Computed values

LC-ωPBE-D3(BJ)/SMD//B3LYP-D4 gives the aqueous cleavage of the Si-Si bond of SiH(SiH3)2-SiH3 (a cluster model of silicon) by HF (1 further explicit water, etchant at 1 mol/L, associative path) (remark: this method missed its lab check) a Gibbs energy of the reactant complex relative to the separated reactants (25 °C) of 25.4 kJ/mol, a Gibbs energy of the first transition state relative to the separated reactants (Si-F forms and H transfer, 25 °C) of 166.7 kJ/mol, a Gibbs energy of the intermediate relative to the separated reactants (adduct, 25 °C) of 159.1 kJ/mol, a Gibbs energy of the second transition state relative to the separated reactants (Si-Si breaks and H transfer, 25 °C) of 176.0 kJ/mol and a Gibbs energy of the product complex relative to the separated reactants (25 °C) of -29.9 kJ/mol.
harmonic transition-state theory on r2SCAN+rVV10//rev-vdW-DF2 gives the reaction Pt(MeCp)(CH3)3* + H* → Pt(MeCp)(CH3)2* + CH4* on Pt(111) (remark: the same calculation in rev-vdW-DF2 missed its lab check on barriers; an adsorbate's ring lies on the surface, and has nearly left its metal) a log10 of the backward rate constant in s⁻¹ (300 °C, per site at unit coverages) of -16.6.
r2SCAN meta-GGA predicts that an O atom (bonded to 3 Ga; 1.87 Å from the defect) at interstitial H (charge -1; as a hydroxyl; nearest metals Zn at 2.2 Å, Zn at 2.5 Å, Ga at 2.7 Å, Ga at 2.8 Å and Ga at 3.0 Å) in amorphous ternary oxide containing gallium and zinc in a mole ratio of 1 to 1 (remark: such values missed their lab check; a learned potential made the glass; metals trap two of the electrons; the sign means little, as η is near 1) has a quadrupole coupling C_Q of ¹⁷O of -4.56 MHz and a field-gradient asymmetry η of 0.99.
r2SCAN meta-GGA predicts that Al3Sc (space group Pm-3m) (Cu₃Au-type, simple shear on the (110) plane in the [1-10] direction, other stress components relaxed) has a strain energy (at 1.4% shear strain) of 0.9 meV/atom, a strain energy (at 3.5% shear strain) of 5.4 meV/atom, a strain energy (at 7% shear strain) of 21.0 meV/atom, a strain energy (at 10.5% shear strain) of 45.6 meV/atom, a strain energy (at 14% shear strain) of 77.5 meV/atom and a strain energy (at 17.5% shear strain) of 114.4 meV/atom.
harmonic transition-state theory on r2SCAN+rVV10//rev-vdW-DF2 gives the bond-breaking step SiH(CH3)3* → Si(CH3)3* + H* on iodine-precovered molybdenum (110), 5.3 I nm⁻² (slab cell with a surface area of 1.12 nm²) (remark: the same calculation in rev-vdW-DF2 missed its lab check on clean surfaces' barriers; may be too fast, as any rise to the separated fragments isn't counted) a log10 of the forward rate constant in s⁻¹ (200 °C) of 5.8, a log10 of the forward rate constant in s⁻¹ (300 °C) of 6.6 and a log10 of the forward rate constant in s⁻¹ (400 °C) of 7.2.
LC-ωPBE-D3(BJ)/SMD//B3LYP-D4 predicts that the aqueous HF + H3O⁺ etch step on an oxidized Hf nitride surface (cluster Hf(OH)3-NH2, Hf-N bond broken) (with 3 extra waters treated explicitly, 1 mol L⁻¹ preassembled etchant, metal first coordinates the incoming group) (remark: this method missed its lab check; includes the metal's uptake of water; the metal may hold too few waters) has a Gibbs energy of the reactant complex relative to the separated reactants (25 °C) of -173.0 kJ/mol, a Gibbs energy of the first transition state relative to the separated reactants (Hf-F forms, 25 °C) of -129.9 kJ/mol, a Gibbs energy of the intermediate relative to the separated reactants (with the bond whole and a new group other than water on the metal, 25 °C) of -200.0 kJ/mol, a Gibbs energy of the second transition state relative to the separated reactants (Hf-N breaks, 25 °C) of -155.0 kJ/mol and a Gibbs energy of the product complex relative to the separated reactants (25 °C) of -213.6 kJ/mol.
rev-vdW-DF2 gives an ordered monolayer of the alkene C20H40 (Ge-H* + R-CH=CH2 → Ge-CH2CH2R*, R = octadecyl) on Ge(111), with one H on each top Ge atom (3.61 molecules per nm², 1 per cell) (remark: not checked against measurements) a reaction energy per molecule (from the uncoated surface and the gas, negative if favourable) of -2.81 eV and a reaction energy per area (from the uncoated surface and the gas, negative if favourable) of -10.1 eV/nm².
rev-vdW-DF2 predicts that dissociation of adsorbed Mo(C6H6)2 into adsorbed Mo(C6H6) and C6H6 on the (110) surface of tetragonal MoSi2, Mo/Si-terminated (remark: this method puts whole depositions too far uphill) has a reaction energy (each species adsorbed separately) of -1.92 eV.
rev-vdW-DF2//r2SCAN+rVV10 gives the reaction Zr* + 4 F* + NH3(g) → Zr vacancy + ZrF4(NH3)(g) at a top Zr atom (originally bonded to 6 F; already out on the surface, 6.4 Å from its lattice site) on fluorinated (-111) surface of monoclinic ZrO2 with 18.0 F atoms per nm² (reconstructed surface, 1.33 nm² cell) (remark: not checked against measurements; the surface has many rebuilt forms, and lower ones may exist; the surface is metastable, as it has a lower form) an overall reaction energy per atom removed of 1.08 eV.
RPBE on r2SCAN geometries predicts that Ta in solid solution in Ni2Si (space group Pnma) (chemical potentials bounded by the elemental phases or spontaneous vacancy formation, competing compounds not considered) (remark: not checked against measurements; the whole cell distorts, so it may depend on the cell's size; this route is in doubt) has an equilibrium activation energy of diffusion as an interstitial, from its most stable site (Ni-rich) of 4.98 eV and an equilibrium activation energy of diffusion as an interstitial, from its most stable site (Si-rich) of 4.78 eV.
LC-ωPBE-D3(BJ)/SMD//B3LYP-D4 with no outer waters and a literature proton hydration energy gives the ionization equilibrium [Pb(H2PO4)(H2O)4]⁺ ⇌ H⁺ + [Pb(HPO4)(H2O)4] in aqueous media (ligand, in any protonation state: phosphate) (remark: the same calculation in ωB97M-V/SMD missed its lab check; the method's mean absolute error on like measurements is 4.1 log units) a pKa at 25 °C of 5.9.
r2SCAN+rVV10 on r2SCAN geometries gives a-SiO2 of ordinary density, built by bond switching, containing one interstitial Mo atom (midgap Fermi level) (remark: not checked against measurements; the glass is a bond-switching model) a most stable charge state of 1 e.
rev-vdW-DF2 gives Si3H8 adsorbed on Ni/Si-terminated NiSi(111) precovered with 1.7 CH2CHCH2 per nm² (1.16 nm² cell) a net Bader charge on the adsorbate of -0.06 e, a work function change on adsorption of 0.04 eV and a highest harmonic wavenumber of the adsorbate of 2151 cm-1.
r2SCAN+rVV10 predicts that the reaction Si-O + H2S → Si-SH + H-O of one molecule with one Si-O bond in amorphous silicon oxycarbide with 9% C and no H (modelled as Si42C10O64) (at one 1.67 Å bond picked as typical, with the attacked Si bonded to 3 O and 1 C, and the leaving O to 2 Si at an angle of 131° to the bond) (remark: barely checked against measurements; the glass is a bond-switching model; other bonds change too; probably about 0.2 eV too low, to judge by coupled cluster on molecules; the highest of 2 saddles) has a transition-state energy (relative to the free gas and the empty glass) of 2.42 eV and an activation barrier (from the molecule's lowest state beside the bond) of 2.89 eV.
LC-ωPBE-D3(BJ)/SMD//B3LYP-D4 gives the aqueous cleavage of the Si-N bond of SiF3-NHCH3 (a cluster model of SiCN) by OH⁻ (3 further explicit waters, etchant at 1 mol/L, associative path) (remark: this method missed its lab check; in ωB97M-V/SMD it lies below a neighboring minimum, so is no barrier from that side) a Gibbs energy of the second transition state relative to the separated reactants (2 H transfers, 25 °C) of 12.0 kJ/mol.
HSE06 ΔSCF on r2SCAN+rVV10 geometries gives a C atom (in CHO; bonded to H and O, and to O of the surface) of reacted HCOOH (split into OH (on Zn) and CHO (on O and Zn)) on hydroxylated wurtzite ZnO(0001), with 5.6 bridging OH per nm² (coverage 0.92 per nm²) (remark: not checked against measurements; the slab has an unscreened polarization field; other products may be lower; less sure, as electrons probably drifted into a level that the hole pulls down) a core-level C 1s binding-energy shift (relative to C bonded to H and 2 O in gaseous HCOOH) of -3.68 eV.
RPBE//rev-vdW-DF2 gives the surface reaction CCCCC* → CCC* + C2* on η2 CuAl(001) (Al/Cu termination, b < c < a setting) (remark: not checked against measurements) a reaction energy (each species adsorbed separately) of 1.38 eV.
r2SCAN on r2SCAN+rVV10 geometries predicts that the adsorbed product of the step O-H* + Hf(NEtMe)4 → O-Hf(NEtMe)3* + HNEtMe on (0001) face of hexagonal-phase La2O3 after hydroxylation, with OH at an areal density of 10.0 nm⁻² (areal coverage of 0.83 per square nanometer) (remark: one of several forms of this termination; the surface is metastable, as it has a lower form; the product may have lower forms) has a shift of the vacuum level by the adsorbate (relative to the adsorbate-free surface) of 0.55 eV.
r2SCAN+rVV10 predicts that a short-circuited TiN(111)/Al0.67Sc0.33N(0001)/TiN(111) capacitor with a wurtzite film and Ti-terminated electrodes (8 cation planes thick, ordered alloy with zigzag chains of the rarer cation, rock-salt TiN strained to fit the film, abrupt single-domain model, with W in place of the metal of the electrode's first plane at its top interface, polarized toward the top interface, planes counted from the interface that the polarization points away from) (remark: not checked against measurements; the electrode is strained by up to 5.6%; an electrode reconstructed) has a density of states at the Fermi level in cation plane 1 of 0.092 per eV per cation, a density of states at the Fermi level in cation plane 2 of 0.010 per eV per cation, a density of states at the Fermi level in cation plane 3 of 0.0014 per eV per cation, a density of states at the Fermi level in cation plane 4 of 0.00018 per eV per cation, a density of states at the Fermi level in cation plane 5 of 0.00026 per eV per cation and a density of states at the Fermi level in cation plane 6 of 0.0011 per eV per cation.
r2SCAN meta-GGA predicts that WC (space group P-6m2) (WC-type structure, in shear on (0001) along [2-1-10], other stresses relaxed) (remark: past the first instability in r2SCAN) has a volume change (at 17.5% shear strain) of 2.1 %, a volume change (at 21% shear strain) of 3.0 %, a volume change (at 24.5% shear strain) of 3.8 %, a volume change (at 26.2% shear strain) of 4.3 % and a volume change (at 28% shear strain) of 4.8 %.
r2SCAN on HSE06 geometries predicts that a defect pair of a substitutional Sb atom and a substitutional Te atom in Si (charge 0, spin 1/2, about C3v symmetry, nucleus: Si with 3 Si at 2.33 to 2.34 Å and 1 Te at 2.57 Å, with the most spin, mean of 3 alike) (remark: the cell is far too small for this state; the isotropic part lacks core polarization) has an isotropic ²⁹Si hyperfine coupling a of -19.0 MHz and an axial ²⁹Si hyperfine coupling b (A∥ = a + 2b) of -10.4 MHz.
r2SCAN+rVV10 gives one HF molecule in glassy GeSe2 (at one cell's bottleneck, in a ring of 13 Ge and 13 Se atoms, centred 2.9 Å from the nearest atom of the undisturbed glass, closest contact H to Se 2.40 Å, at the transition state) (remark: a learned potential made the glass) a Bader charge of the molecule of -0.07 e, a bond length in the molecule of 0.943 Å, a largest displacement of an atom of the glass of 0.18 Å and a strain energy of the glass of 0.05 eV.
r2SCAN on r2SCAN+rVV10 geometries gives reacted SOCl2 (split into OS (on Ti) and 2 × Cl (on Ti)) on clean (100) surface of TiN (areal coverage of 0.86 per square nanometer) (remark: other products may be lower) a work function with the adsorbate of 4.91 eV.
LAK on r2SCAN geometries gives an In atom (neighbours O at 2.06, 2.15, 2.23, 2.23 and 2.39 Å; H at 1.83 Å; nearest metal Zn at 3.03 Å; 1.83 Å from the defect) at interstitial H (charge -1; as H on metal; nearest metals In at 1.8 Å, In at 2.1 Å, Zn at 2.2 Å, Zn at 2.4 Å and Zn at 3.2 Å) in a-InGaZnO (In:Ga:Zn = 1:1:4) (remark: such values missed their lab check, which had only other elements; a learned potential made the glass; usually not the lowest form at this charge; the sign means little, as η is near 1) a quadrupole coupling C_Q of ¹¹⁵In of -291 MHz and a field-gradient asymmetry η of 0.87.